Relaxed structures from a DFT study of these cases:
- a large monolayer island on the (110) surface of Rh (Fm-3m); unreconstructed, the step along [1-12] and the step along [001]
- the step along [1-10] on the (110) surface of Rh (Fm-3m); unreconstructed, one layer high
- the step along [1-12] on the (110) surface of Rh (Fm-3m); unreconstructed, one layer high
- the step along [001] on the (110) surface of Rh (Fm-3m); unreconstructed, one layer high

They can include metastable forms, forms that only their symmetry keeps from distorting, and reference structures, such as a clean host or a free molecule. Many lattices were held, and may come from another functional.

A slab (20 Rh atoms), relaxed in PBEsol:
20
Lattice="2.6686 0 0 1.3343 5.8161 0 0 0 28.5" pbc="T T F"
Rh 1.334 5.764 6.163
Rh 2.669 3.668 6.951
Rh 1.334 1.554 7.725
Rh 1.334 5.19 8.647
Rh 2.669 3.022 9.508
Rh 1.334 0.896 10.356
Rh 1.334 4.587 11.213
Rh 2.669 2.454 12.082
Rh 1.334 0.303 12.951
Rh 1.334 3.978 13.828
Rh 2.669 1.839 14.672
Rh 2.669 5.513 15.549
Rh 1.334 3.362 16.418
Rh 2.669 1.229 17.287
Rh 2.669 4.92 18.144
Rh 1.334 2.794 18.992
Rh 2.669 0.626 19.853
Rh 2.669 4.262 20.775
Rh 1.334 2.148 21.549
Rh 2.669 0.052 22.337

A slab (6 Rh atoms), relaxed in PBEsol:
6
Lattice="2.6686 0 0 0 3.774 0 0 0 18.7" pbc="T T F"
Rh 0 0 6.137
Rh 1.334 1.887 7.347
Rh 0 0 8.672
Rh 1.334 1.887 10.028
Rh 0 0 11.353
Rh 1.334 1.887 12.563

A slab (7 Rh atoms), relaxed in PBEsol:
7
Lattice="2.6686 0 0 0 3.774 0 0 0 20" pbc="T T F"
Rh 0 0 6.113
Rh 1.334 1.887 7.303
Rh 0 0 8.688
Rh 1.334 1.887 10
Rh 0 0 11.312
Rh 1.334 1.887 12.697
Rh 0 0 13.887

A slab (8 Rh atoms), relaxed in PBEsol:
8
Lattice="2.6686 0 0 0 3.774 0 0 0 21.3" pbc="T T F"
Rh 0 0 6.104
Rh 1.334 1.887 7.288
Rh 0 0 8.661
Rh 1.334 1.887 10.012
Rh 0 0 11.288
Rh 1.334 1.887 12.639
Rh 0 0 14.012
Rh 1.334 1.887 15.196

A slab (9 Rh atoms), relaxed in PBEsol:
9
Lattice="2.6686 0 0 0 3.774 0 0 0 22.7" pbc="T T F"
Rh 0 0 6.126
Rh 1.334 1.887 7.334
Rh 0 0 8.682
Rh 1.334 1.887 10.039
Rh 0 0 11.35
Rh 1.334 1.887 12.661
Rh 0 0 14.018
Rh 1.334 1.887 15.366
Rh 0 0 16.574

A slab (10 Rh atoms), relaxed in PBEsol:
10
Lattice="2.6686 0 0 0 3.774 0 0 0 24" pbc="T T F"
Rh 0 0 6.11
Rh 1.334 1.887 7.296
Rh 0 0 8.678
Rh 1.334 1.887 10.012
Rh 0 0 11.322
Rh 1.334 1.887 12.678
Rh 0 0 13.988
Rh 1.334 1.887 15.322
Rh 0 0 16.704
Rh 1.334 1.887 17.89

A slab (11 Rh atoms), relaxed in PBEsol:
11
Lattice="2.6686 0 0 0 3.774 0 0 0 25.3" pbc="T T F"
Rh 0 0 6.099
Rh 1.334 1.887 7.286
Rh 0 0 8.654
Rh 1.334 1.887 10.006
Rh 0 0 11.298
Rh 1.334 1.887 12.65
Rh 0 0 14.002
Rh 1.334 1.887 15.294
Rh 0 0 16.646
Rh 1.334 1.887 18.014
Rh 0 0 19.201

A slab (12 Rh atoms), relaxed in PBEsol:
12
Lattice="2.6686 0 0 0 3.774 0 0 0 26.7" pbc="T T F"
Rh 0 0 6.127
Rh 1.334 1.887 7.32
Rh 0 0 8.685
Rh 1.334 1.887 10.03
Rh 0 0 11.341
Rh 1.334 1.887 12.674
Rh 0 0 14.026
Rh 1.334 1.887 15.359
Rh 0 0 16.67
Rh 1.334 1.887 18.015
Rh 0 0 19.38
Rh 1.334 1.887 20.573

A slab (13 Rh atoms), relaxed in PBEsol:
13
Lattice="2.6686 0 0 0 3.774 0 0 0 28" pbc="T T F"
Rh 0 0 6.111
Rh 1.334 1.887 7.298
Rh 0 0 8.672
Rh 1.334 1.887 10.012
Rh 0 0 11.315
Rh 1.334 1.887 12.668
Rh 0 0 14
Rh 1.334 1.887 15.332
Rh 0 0 16.685
Rh 1.334 1.887 17.988
Rh 0 0 19.328
Rh 1.334 1.887 20.702
Rh 0 0 21.889

A slab (14 Rh atoms), relaxed in PBEsol:
14
Lattice="2.6686 0 0 0 3.774 0 0 0 29.3" pbc="T T F"
Rh 0 0 6.096
Rh 1.334 1.887 7.288
Rh 0 0 8.653
Rh 1.334 1.887 10
Rh 0 0 11.298
Rh 1.334 1.887 12.643
Rh 0 0 13.994
Rh 1.334 1.887 15.306
Rh 0 0 16.657
Rh 1.334 1.887 18.002
Rh 0 0 19.3
Rh 1.334 1.887 20.647
Rh 0 0 22.012
Rh 1.334 1.887 23.204

A slab (15 Rh atoms), relaxed in PBEsol:
15
Lattice="2.6686 0 0 0 3.774 0 0 0 30.7" pbc="T T F"
Rh 0 0 6.127
Rh 1.334 1.887 7.318
Rh 0 0 8.685
Rh 1.334 1.887 10.029
Rh 0 0 11.334
Rh 1.334 1.887 12.674
Rh 0 0 14.018
Rh 1.334 1.887 15.35
Rh 0 0 16.682
Rh 1.334 1.887 18.026
Rh 0 0 19.366
Rh 1.334 1.887 20.671
Rh 0 0 22.015
Rh 1.334 1.887 23.382
Rh 0 0 24.573

A slab (16 Rh atoms), relaxed in PBEsol:
16
Lattice="2.6686 0 0 0 3.774 0 0 0 32" pbc="T T F"
Rh 0 0 6.11
Rh 1.334 1.887 7.3
Rh 0 0 8.67
Rh 1.334 1.887 10.013
Rh 0 0 11.314
Rh 1.334 1.887 12.661
Rh 0 0 14
Rh 1.334 1.887 15.325
Rh 0 0 16.675
Rh 1.334 1.887 18
Rh 0 0 19.339
Rh 1.334 1.887 20.686
Rh 0 0 21.987
Rh 1.334 1.887 23.33
Rh 0 0 24.7
Rh 1.334 1.887 25.89

A slab (17 Rh atoms), relaxed in PBEsol:
17
Lattice="2.6686 0 0 0 3.774 0 0 0 33.3" pbc="T T F"
Rh 0 0 6.093
Rh 1.334 1.887 7.285
Rh 0 0 8.652
Rh 1.334 1.887 9.997
Rh 0 0 11.298
Rh 1.334 1.887 12.642
Rh 0 0 13.987
Rh 1.334 1.887 15.307
Rh 0 0 16.65
Rh 1.334 1.887 17.993
Rh 0 0 19.313
Rh 1.334 1.887 20.658
Rh 0 0 22.002
Rh 1.334 1.887 23.303
Rh 0 0 24.648
Rh 1.334 1.887 26.015
Rh 0 0 27.207

A slab (18 Rh atoms), relaxed in PBEsol:
18
Lattice="2.6686 0 0 0 3.774 0 0 0 34.7" pbc="T T F"
Rh 0 0 6.125
Rh 1.334 1.887 7.316
Rh 0 0 8.684
Rh 1.334 1.887 10.028
Rh 0 0 11.331
Rh 1.334 1.887 12.675
Rh 0 0 14.016
Rh 1.334 1.887 15.343
Rh 0 0 16.682
Rh 1.334 1.887 18.018
Rh 0 0 19.357
Rh 1.334 1.887 20.684
Rh 0 0 22.025
Rh 1.334 1.887 23.369
Rh 0 0 24.672
Rh 1.334 1.887 26.016
Rh 0 0 27.384
Rh 1.334 1.887 28.575

A slab (19 Rh atoms), relaxed in PBEsol:
19
Lattice="2.6686 0 0 0 3.774 0 0 0 36" pbc="T T F"
Rh 0 0 6.107
Rh 1.334 1.887 7.299
Rh 0 0 8.667
Rh 1.334 1.887 10.011
Rh 0 0 11.313
Rh 1.334 1.887 12.658
Rh 0 0 14
Rh 1.334 1.887 15.323
Rh 0 0 16.668
Rh 1.334 1.887 18
Rh 0 0 19.332
Rh 1.334 1.887 20.677
Rh 0 0 22
Rh 1.334 1.887 23.342
Rh 0 0 24.687
Rh 1.334 1.887 25.989
Rh 0 0 27.333
Rh 1.334 1.887 28.701
Rh 0 0 29.893

A slab (15 Rh atoms), relaxed in PBEsol:
15
Lattice="2.6686 0 0 1.3343 5.8161 0 0 0 24.1" pbc="T T F"
Rh 1.334 3.34 6.123
Rh 2.669 1.244 6.904
Rh 2.669 4.943 7.682
Rh 1.334 2.755 8.614
Rh 2.669 0.589 9.471
Rh 2.669 4.275 10.31
Rh 1.334 2.144 11.186
Rh 0 0 12.05
Rh 2.669 3.673 12.914
Rh 1.334 1.542 13.79
Rh 1.334 5.227 14.629
Rh 2.669 3.061 15.486
Rh 1.334 0.874 16.418
Rh 1.334 4.572 17.196
Rh 2.669 2.477 17.977

A slab (34 Rh atoms), relaxed in PBEsol:
34
Lattice="2.6686 0 0 1.3343 9.5289 0 0 0 29.4" pbc="T T F"
Rh 1.334 5.008 6.113
Rh 1.334 8.769 6.624
Rh 2.669 2.998 7.088
Rh 2.669 6.733 7.539
Rh 1.334 0.959 8.051
Rh 1.334 4.678 8.641
Rh 1.334 8.395 9.157
Rh 2.669 2.589 9.694
Rh 2.669 6.336 10.221
Rh 1.334 0.557 10.741
Rh 1.334 4.299 11.257
Rh 1.334 8.043 11.775
Rh 2.669 2.251 12.311
Rh 2.669 5.982 12.848
Rh 1.334 0.186 13.377
Rh 1.334 3.92 13.918
Rh 1.334 7.661 14.44
Rh 2.669 1.868 14.96
Rh 2.669 5.609 15.482
Rh 2.669 9.343 16.023
Rh 1.334 3.547 16.552
Rh 1.334 7.277 17.089
Rh 2.669 1.486 17.625
Rh 2.669 5.23 18.143
Rh 2.669 8.972 18.659
Rh 1.334 3.192 19.179
Rh 1.334 6.939 19.706
Rh 2.669 1.134 20.243
Rh 2.669 4.851 20.759
Rh 2.669 8.57 21.349
Rh 1.334 2.796 21.861
Rh 1.334 6.531 22.312
Rh 2.669 0.76 22.776
Rh 2.669 4.521 23.287

A slab (24 Rh atoms), relaxed in PBEsol:
24
Lattice="2.6686 0 0 1.3343 9.5289 0 0 0 24.2" pbc="T T F"
Rh 1.334 4.638 6.155
Rh 1.334 8.401 6.664
Rh 2.669 2.633 7.128
Rh 2.669 6.364 7.577
Rh 1.334 0.588 8.097
Rh 1.334 4.307 8.697
Rh 1.334 8.025 9.201
Rh 2.669 2.22 9.736
Rh 2.669 5.97 10.258
Rh 1.334 0.185 10.789
Rh 1.334 3.923 11.305
Rh 1.334 7.661 11.826
Rh 2.669 1.868 12.374
Rh 2.669 5.606 12.895
Rh 2.669 9.344 13.411
Rh 1.334 3.559 13.942
Rh 1.334 7.309 14.464
Rh 2.669 1.504 14.999
Rh 2.669 5.222 15.503
Rh 2.669 8.941 16.103
Rh 1.334 3.165 16.623
Rh 1.334 6.896 17.072
Rh 2.669 1.128 17.536
Rh 2.669 4.891 18.045

A slab (47 Rh atoms), relaxed in PBEsol:
47
Lattice="2.6686 0 0 1.3343 13.2762 0 0 0 29.4" pbc="T T F"
Rh 1.334 6.544 6.116
Rh 1.334 10.313 6.476
Rh 2.669 0.795 6.847
Rh 2.669 4.569 7.163
Rh 2.669 8.32 7.472
Rh 2.669 12.074 7.839
Rh 1.334 2.568 8.202
Rh 1.334 6.31 8.653
Rh 1.334 10.054 9.022
Rh 2.669 0.522 9.394
Rh 2.669 4.263 9.781
Rh 2.669 8.032 10.166
Rh 2.669 11.797 10.546
Rh 1.334 2.274 10.907
Rh 1.334 6.032 11.281
Rh 1.334 9.794 11.656
Rh 2.669 0.274 12.027
Rh 2.669 4.03 12.41
Rh 2.669 7.779 12.799
Rh 2.669 11.535 13.187
Rh 1.334 2.008 13.557
Rh 1.334 5.76 13.952
Rh 1.334 9.524 14.329
Rh 0 0 14.7
Rh 2.669 3.752 15.071
Rh 2.669 7.517 15.448
Rh 2.669 11.268 15.843
Rh 1.334 1.742 16.213
Rh 1.334 5.497 16.601
Rh 1.334 9.246 16.99
Rh 1.334 13.002 17.373
Rh 2.669 3.482 17.744
Rh 2.669 7.244 18.119
Rh 2.669 11.002 18.493
Rh 1.334 1.48 18.854
Rh 1.334 5.245 19.234
Rh 1.334 9.013 19.619
Rh 1.334 12.755 20.006
Rh 2.669 3.222 20.378
Rh 2.669 6.967 20.747
Rh 2.669 10.708 21.198
Rh 1.334 1.202 21.561
Rh 1.334 4.956 21.928
Rh 1.334 8.708 22.237
Rh 1.334 12.481 22.553
Rh 2.669 2.964 22.924
Rh 2.669 6.732 23.284

A slab (34 Rh atoms), relaxed in PBEsol:
34
Lattice="2.6686 0 0 1.3343 13.2762 0 0 0 24.5" pbc="T T F"
Rh 1.334 4.394 6.125
Rh 1.334 8.169 6.481
Rh 1.334 11.932 6.861
Rh 2.669 2.428 7.179
Rh 2.669 6.175 7.474
Rh 2.669 9.929 7.849
Rh 1.334 0.424 8.234
Rh 1.334 4.168 8.677
Rh 1.334 7.909 9.036
Rh 1.334 11.655 9.408
Rh 2.669 2.125 9.795
Rh 2.669 5.891 10.173
Rh 2.669 9.654 10.551
Rh 1.334 0.134 10.934
Rh 1.334 3.887 11.302
Rh 1.334 7.646 11.673
Rh 1.334 11.396 12.052
Rh 2.669 1.88 12.448
Rh 2.669 5.63 12.827
Rh 2.669 9.389 13.198
Rh 2.669 13.142 13.566
Rh 1.334 3.623 13.949
Rh 1.334 7.385 14.327
Rh 1.334 11.152 14.705
Rh 2.669 1.621 15.092
Rh 2.669 5.367 15.464
Rh 2.669 9.108 15.823
Rh 2.669 12.852 16.266
Rh 1.334 3.348 16.651
Rh 1.334 7.101 17.026
Rh 1.334 10.848 17.321
Rh 2.669 1.345 17.639
Rh 2.669 5.107 18.019
Rh 2.669 8.882 18.375

A slab (27 Rh atoms), relaxed in PBEsol:
27
Lattice="4.6222 0 0 0.7704 4.5575 0 0 0 28.6" pbc="T T F"
Rh 3.109 0.289 6.171
Rh 4.614 2.368 6.728
Rh 1.552 4.434 7.263
Rh 2.304 1.988 7.916
Rh 3.846 4.049 8.572
Rh 4.624 1.558 9.209
Rh 1.541 3.643 9.847
Rh 2.306 1.167 10.481
Rh 3.857 3.254 11.097
Rh 4.62 0.795 11.746
Rh 1.542 2.873 12.383
Rh 2.315 0.391 13.022
Rh 3.852 2.476 13.674
Rh 0 0 14.3
Rh 1.541 2.082 14.926
Rh 3.077 4.167 15.578
Rh 3.85 1.685 16.217
Rh 0.773 3.763 16.854
Rh 1.536 1.303 17.503
Rh 3.086 3.39 18.119
Rh 3.851 0.914 18.753
Rh 0.769 3 19.391
Rh 1.546 0.509 20.028
Rh 3.089 2.57 20.684
Rh 3.841 0.124 21.337
Rh 0.778 2.19 21.872
Rh 2.284 4.269 22.429

A slab (19 Rh atoms), relaxed in PBEsol:
19
Lattice="4.6222 0 0 0.7704 4.5575 0 0 0 23.5" pbc="T T F"
Rh 3.88 4.061 6.171
Rh 4.612 1.581 6.731
Rh 1.547 3.644 7.259
Rh 2.297 1.193 7.919
Rh 3.84 3.255 8.575
Rh 4.618 0.766 9.211
Rh 1.538 2.85 9.836
Rh 2.305 0.376 10.486
Rh 3.855 2.459 11.104
Rh 0 0 11.75
Rh 1.537 2.098 12.396
Rh 3.088 4.181 13.014
Rh 3.855 1.708 13.664
Rh 0.775 3.791 14.289
Rh 1.552 1.302 14.925
Rh 3.096 3.365 15.581
Rh 3.845 0.914 16.241
Rh 0.781 2.977 16.769
Rh 1.513 0.496 17.329

A slab (40 Rh atoms), relaxed in PBEsol:
40
Lattice="4.6222 0 0 2.3111 6.6716 0 0 0 29" pbc="T T F"
Rh 4.664 5.093 6.17
Rh 3.857 0.513 6.561
Rh 5.362 2.679 6.951
Rh 2.338 4.793 7.305
Rh 1.531 0.306 7.726
Rh 3.067 2.419 8.149
Rh 4.62 4.529 8.637
Rh 6.161 6.661 9.068
Rh 0.769 2.116 9.501
Rh 2.313 4.249 9.946
Rh 3.849 6.395 10.367
Rh 3.081 1.857 10.796
Rh 4.624 4.004 11.228
Rh 6.161 6.14 11.656
Rh 0.768 1.609 12.095
Rh 2.31 3.74 12.534
Rh 3.851 5.874 12.975
Rh 3.083 1.336 13.411
Rh 4.622 3.469 13.859
Rh 6.162 5.605 14.287
Rh 0.772 1.067 14.713
Rh 2.311 3.203 15.141
Rh 3.85 5.336 15.589
Rh 3.083 0.797 16.025
Rh 4.624 2.932 16.466
Rh 6.165 5.063 16.905
Rh 0.773 0.531 17.344
Rh 2.309 2.668 17.772
Rh 3.852 4.815 18.204
Rh 3.085 0.277 18.633
Rh 4.62 2.422 19.054
Rh 6.164 4.555 19.499
Rh 0.772 0.011 19.932
Rh 2.314 2.143 20.363
Rh 3.866 4.253 20.851
Rh 5.402 6.365 21.274
Rh 4.595 1.878 21.695
Rh 1.571 3.993 22.049
Rh 3.077 6.159 22.439
Rh 2.269 1.579 22.83

A slab (29 Rh atoms), relaxed in PBEsol:
29
Lattice="4.6222 0 0 2.3111 6.6716 0 0 0 24.2" pbc="T T F"
Rh 3.895 3.496 6.165
Rh 5.407 5.59 6.552
Rh 4.599 1.087 6.944
Rh 1.57 3.204 7.297
Rh 3.081 5.383 7.722
Rh 2.302 0.821 8.152
Rh 3.852 2.927 8.639
Rh 5.395 5.061 9.066
Rh 4.623 0.517 9.499
Rh 1.545 2.647 9.936
Rh 3.078 4.793 10.354
Rh 2.313 0.252 10.797
Rh 3.855 2.397 11.232
Rh 5.392 4.534 11.66
Rh 0 0 12.1
Rh 1.541 2.138 12.54
Rh 3.078 4.275 12.968
Rh 4.62 6.42 13.403
Rh 3.855 1.879 13.846
Rh 5.389 4.024 14.264
Rh 2.31 6.155 14.701
Rh 1.539 1.61 15.134
Rh 3.082 3.744 15.561
Rh 4.632 5.851 16.048
Rh 3.853 1.288 16.478
Rh 5.363 3.467 16.903
Rh 2.334 5.584 17.256
Rh 1.526 1.081 17.648
Rh 3.038 3.175 18.035

A slab (67 Rh atoms), relaxed in PBEsol:
67
Lattice="4.6222 0 0 0.7704 10.976 0 0 0 29.5" pbc="T T F"
Rh 0.82 5.488 6.17
Rh 2.335 7.605 6.403
Rh 3.85 9.771 6.658
Rh 4.618 0.974 6.919
Rh 1.516 3.156 7.141
Rh 3.112 5.275 7.331
Rh 4.634 7.481 7.592
Rh 1.547 9.641 7.835
Rh 2.304 0.832 8.084
Rh 3.839 2.982 8.359
Rh 0.766 5.14 8.673
Rh 2.317 7.295 8.941
Rh 3.857 9.45 9.198
Rh 4.619 0.635 9.459
Rh 1.539 2.794 9.729
Rh 3.086 4.953 10.005
Rh 4.625 7.122 10.269
Rh 1.546 9.287 10.525
Rh 2.309 0.483 10.784
Rh 3.849 2.645 11.046
Rh 0.777 4.812 11.301
Rh 2.316 6.979 11.563
Rh 3.856 9.143 11.824
Rh 4.62 0.328 12.081
Rh 1.537 2.493 12.35
Rh 3.079 4.656 12.624
Rh 4.626 6.814 12.895
Rh 1.543 8.976 13.165
Rh 2.311 0.161 13.426
Rh 3.852 2.322 13.69
Rh 0.771 4.484 13.966
Rh 2.311 6.649 14.232
Rh 3.852 8.813 14.492
Rh 0 0 14.75
Rh 1.541 2.163 15.008
Rh 3.081 4.327 15.268
Rh 4.622 6.492 15.534
Rh 1.541 8.654 15.81
Rh 3.082 10.815 16.074
Rh 3.85 2 16.335
Rh 0.767 4.162 16.605
Rh 2.314 6.32 16.876
Rh 3.855 8.483 17.15
Rh 0.772 10.648 17.419
Rh 1.536 1.833 17.676
Rh 3.077 3.997 17.937
Rh 4.616 6.164 18.199
Rh 1.544 8.331 18.454
Rh 3.083 10.493 18.716
Rh 3.846 1.689 18.975
Rh 0.768 3.854 19.231
Rh 2.306 6.023 19.495
Rh 3.854 8.182 19.771
Rh 0.773 10.341 20.041
Rh 1.536 1.526 20.302
Rh 3.075 3.681 20.559
Rh 4.627 5.836 20.827
Rh 1.554 7.994 21.141
Rh 3.089 10.144 21.416
Rh 3.846 1.335 21.665
Rh 0.759 3.495 21.908
Rh 2.281 5.701 22.169
Rh 3.876 7.82 22.359
Rh 0.774 10.002 22.581
Rh 1.542 1.205 22.842
Rh 3.057 3.371 23.097
Rh 4.573 5.488 23.33

A slab (49 Rh atoms), relaxed in PBEsol:
49
Lattice="4.6222 0 0 0.7704 10.976 0 0 0 24.7" pbc="T T F"
Rh 3.907 3.006 6.159
Rh 0.799 5.12 6.386
Rh 2.315 7.285 6.634
Rh 3.853 9.472 6.891
Rh 4.608 0.677 7.126
Rh 1.576 2.798 7.32
Rh 3.099 5.002 7.57
Rh 4.632 7.162 7.808
Rh 1.538 9.324 8.063
Rh 2.305 0.498 8.351
Rh 3.849 2.656 8.671
Rh 0.78 4.814 8.933
Rh 2.319 6.964 9.183
Rh 3.85 9.128 9.437
Rh 4.626 0.309 9.713
Rh 1.544 2.471 9.991
Rh 3.084 4.639 10.251
Rh 4.628 6.804 10.498
Rh 1.538 8.976 10.755
Rh 2.312 0.159 11.035
Rh 3.857 2.324 11.295
Rh 0.773 4.489 11.553
Rh 2.311 6.655 11.806
Rh 3.851 8.808 12.067
Rh 0 0 12.35
Rh 1.541 2.168 12.633
Rh 3.082 4.321 12.894
Rh 4.619 6.487 13.147
Rh 1.536 8.652 13.405
Rh 3.081 10.817 13.665
Rh 3.854 2 13.945
Rh 0.765 4.172 14.202
Rh 2.308 6.337 14.449
Rh 3.849 8.505 14.709
Rh 0.767 10.667 14.987
Rh 1.542 1.848 15.263
Rh 3.074 4.012 15.517
Rh 4.612 6.162 15.767
Rh 1.543 8.32 16.029
Rh 3.088 10.478 16.349
Rh 3.855 1.652 16.637
Rh 0.76 3.814 16.892
Rh 2.293 5.974 17.13
Rh 3.817 8.178 17.38
Rh 0.784 10.299 17.574
Rh 1.54 1.504 17.809
Rh 3.078 3.691 18.066
Rh 4.594 5.856 18.314
Rh 1.486 7.97 18.541

A slab (81 Rh atoms), relaxed in PBEsol:
81
Lattice="4.6222 0 0 2.3111 13.1414 0 0 0 29.7" pbc="T T F"
Rh 5.437 5.32 6.162
Rh 2.328 7.437 6.352
Rh 3.85 9.605 6.562
Rh 5.394 11.791 6.782
Rh 4.614 0.812 6.996
Rh 1.519 3.006 7.181
Rh 3.106 5.13 7.329
Rh 4.627 7.338 7.547
Rh 6.166 9.497 7.744
Rh 3.083 11.662 7.96
Rh 2.298 0.704 8.174
Rh 3.837 2.854 8.401
Rh 5.384 5.017 8.673
Rh 2.312 7.184 8.896
Rh 3.854 9.346 9.107
Rh 5.392 11.508 9.327
Rh 4.616 0.531 9.542
Rh 1.535 2.696 9.776
Rh 3.081 4.86 10.007
Rh 4.62 7.031 10.228
Rh 6.164 9.203 10.441
Rh 3.081 11.379 10.662
Rh 2.306 0.408 10.873
Rh 3.845 2.573 11.093
Rh 5.393 4.744 11.307
Rh 2.311 6.915 11.523
Rh 3.852 9.085 11.74
Rh 5.392 11.25 11.957
Rh 4.616 0.276 12.177
Rh 1.535 2.447 12.403
Rh 3.079 4.613 12.633
Rh 4.622 6.777 12.856
Rh 6.161 8.945 13.077
Rh 3.081 11.11 13.303
Rh 2.307 0.136 13.522
Rh 3.849 2.299 13.746
Rh 5.392 4.466 13.981
Rh 2.31 6.635 14.198
Rh 3.853 8.804 14.416
Rh 5.392 10.974 14.633
Rh 0 0 14.85
Rh 1.541 2.167 15.067
Rh 3.081 4.337 15.284
Rh 4.623 6.506 15.502
Rh 1.542 8.675 15.719
Rh 3.084 10.843 15.954
Rh 4.626 13.005 16.178
Rh 3.852 2.031 16.397
Rh 0.772 4.196 16.623
Rh 2.311 6.364 16.844
Rh 3.855 8.529 17.067
Rh 5.398 10.694 17.297
Rh 2.318 12.866 17.523
Rh 1.541 1.891 17.743
Rh 3.081 4.057 17.96
Rh 4.623 6.227 18.177
Rh 1.54 8.398 18.393
Rh 3.088 10.568 18.607
Rh 4.627 12.734 18.827
Rh 3.853 1.762 19.038
Rh 0.769 3.939 19.259
Rh 2.313 6.11 19.472
Rh 3.852 8.281 19.693
Rh 5.398 10.446 19.924
Rh 2.317 12.61 20.158
Rh 1.541 1.633 20.373
Rh 3.079 3.795 20.593
Rh 4.621 5.958 20.804
Rh 1.549 8.124 21.027
Rh 3.097 10.287 21.299
Rh 4.636 12.437 21.526
Rh 3.851 1.479 21.74
Rh 0.768 3.644 21.956
Rh 2.306 5.804 22.153
Rh 3.827 8.011 22.371
Rh 5.415 10.136 22.519
Rh 2.319 12.329 22.704
Rh 1.54 1.35 22.918
Rh 3.083 3.536 23.138
Rh 4.605 5.704 23.348
Rh 1.496 7.822 23.538

A slab (58 Rh atoms), relaxed in PBEsol:
58
Lattice="4.6222 0 0 2.3111 13.1414 0 0 0 24.6" pbc="T T F"
Rh 4.664 3.963 6.158
Rh 1.555 6.082 6.345
Rh 3.08 8.243 6.552
Rh 4.63 10.434 6.77
Rh 6.157 12.601 6.987
Rh 0.747 1.65 7.176
Rh 2.335 3.776 7.32
Rh 3.857 5.978 7.536
Rh 5.395 8.14 7.736
Rh 2.318 10.304 7.949
Rh 3.842 12.486 8.178
Rh 3.068 1.497 8.408
Rh 4.613 3.659 8.679
Rh 1.543 5.824 8.898
Rh 3.084 7.986 9.104
Rh 4.626 10.149 9.321
Rh 6.16 12.317 9.536
Rh 0.769 1.338 9.768
Rh 2.308 3.505 10.001
Rh 3.848 5.677 10.216
Rh 5.395 7.848 10.426
Rh 2.313 10.023 10.643
Rh 3.849 12.19 10.873
Rh 3.079 1.215 11.097
Rh 4.623 3.384 11.314
Rh 1.538 5.555 11.523
Rh 3.082 7.723 11.737
Rh 4.627 9.886 11.952
Rh 6.162 12.056 12.182
Rh 0.771 1.086 12.418
Rh 2.307 3.256 12.648
Rh 3.851 5.419 12.863
Rh 5.395 7.586 13.077
Rh 2.31 9.757 13.286
Rh 3.854 11.926 13.503
Rh 3.085 0.951 13.727
Rh 4.62 3.118 13.957
Rh 1.539 5.294 14.174
Rh 3.085 7.464 14.384
Rh 4.625 9.637 14.599
Rh 6.165 11.804 14.832
Rh 0.773 0.824 15.064
Rh 2.308 2.993 15.279
Rh 3.849 5.156 15.496
Rh 5.39 7.318 15.702
Rh 2.321 9.482 15.921
Rh 3.865 11.644 16.192
Rh 3.092 0.656 16.422
Rh 4.616 2.838 16.651
Rh 1.538 5.001 16.864
Rh 3.077 7.163 17.064
Rh 4.599 9.365 17.28
Rh 6.186 11.492 17.424
Rh 0.776 0.541 17.613
Rh 2.304 2.707 17.83
Rh 3.853 4.899 18.048
Rh 5.378 7.059 18.255
Rh 2.269 9.179 18.442

A slab (20 Rh atoms), relaxed in PBEsol:
20
Lattice="3.774 0 0 1.887 4.2195 0 0 0 28" pbc="T T F"
Rh 3.774 1.252 6.12
Rh 3.774 3.795 6.873
Rh 1.887 2.129 7.628
Rh 3.774 0.406 8.526
Rh 3.774 2.93 9.372
Rh 1.887 1.257 10.192
Rh 1.887 3.797 11.043
Rh 3.774 2.115 11.884
Rh 1.887 0.424 12.73
Rh 1.887 2.954 13.588
Rh 3.774 1.266 14.412
Rh 3.774 3.795 15.27
Rh 1.887 2.104 16.116
Rh 3.774 0.423 16.957
Rh 3.774 2.962 17.808
Rh 1.887 1.289 18.628
Rh 1.887 3.814 19.474
Rh 3.774 2.091 20.372
Rh 1.887 0.424 21.127
Rh 1.887 2.967 21.88

A slab (15 Rh atoms), relaxed in PBEsol:
15
Lattice="3.774 0 0 1.887 4.2195 0 0 0 23.8" pbc="T T F"
Rh 1.887 3.369 6.133
Rh 3.774 1.692 6.887
Rh 1.887 0.027 7.641
Rh 1.887 2.512 8.545
Rh 3.774 0.815 9.387
Rh 3.774 3.366 10.198
Rh 1.887 1.68 11.063
Rh 0 0 11.9
Rh 3.774 2.54 12.737
Rh 1.887 0.853 13.602
Rh 1.887 3.404 14.413
Rh 3.774 1.708 15.255
Rh 3.774 4.193 16.159
Rh 1.887 2.527 16.913
Rh 3.774 0.85 17.667

A slab (34 Rh atoms), relaxed in PBEsol:
34
Lattice="3.774 0 0 1.887 6.8037 0 0 0 29.3" pbc="T T F"
Rh 1.887 4.457 6.157
Rh 3.774 0.251 6.654
Rh 3.774 2.875 7.1
Rh 3.774 5.515 7.561
Rh 1.887 1.328 8.071
Rh 1.887 3.918 8.637
Rh 1.887 6.522 9.165
Rh 3.774 2.327 9.694
Rh 3.774 4.952 10.213
Rh 1.887 0.779 10.721
Rh 1.887 3.402 11.241
Rh 1.887 6.023 11.759
Rh 3.774 1.835 12.287
Rh 3.774 4.45 12.814
Rh 1.887 0.261 13.338
Rh 1.887 2.877 13.875
Rh 1.887 5.496 14.395
Rh 3.774 1.307 14.905
Rh 3.774 3.927 15.425
Rh 3.774 6.542 15.962
Rh 1.887 2.354 16.486
Rh 1.887 4.969 17.013
Rh 3.774 0.781 17.541
Rh 3.774 3.401 18.059
Rh 3.774 6.025 18.579
Rh 1.887 1.851 19.087
Rh 1.887 4.477 19.606
Rh 3.774 0.282 20.135
Rh 3.774 2.886 20.663
Rh 3.774 5.475 21.229
Rh 1.887 1.289 21.739
Rh 1.887 3.928 22.2
Rh 1.887 6.553 22.646
Rh 3.774 2.347 23.143

A slab (24 Rh atoms), relaxed in PBEsol:
24
Lattice="3.774 0 0 1.887 6.8037 0 0 0 24" pbc="T T F"
Rh 1.887 3.94 6.123
Rh 1.887 6.537 6.616
Rh 3.774 2.355 7.062
Rh 3.774 4.996 7.527
Rh 1.887 0.803 8.045
Rh 1.887 3.39 8.608
Rh 1.887 5.998 9.137
Rh 3.774 1.802 9.658
Rh 3.774 4.427 10.172
Rh 1.887 0.253 10.695
Rh 1.887 2.876 11.215
Rh 1.887 5.497 11.733
Rh 3.774 1.307 12.267
Rh 3.774 3.928 12.785
Rh 3.774 6.551 13.305
Rh 1.887 2.377 13.828
Rh 1.887 5.002 14.342
Rh 3.774 0.805 14.863
Rh 3.774 3.414 15.392
Rh 3.774 6.001 15.955
Rh 1.887 1.808 16.473
Rh 1.887 4.448 16.938
Rh 3.774 0.267 17.384
Rh 3.774 2.864 17.877
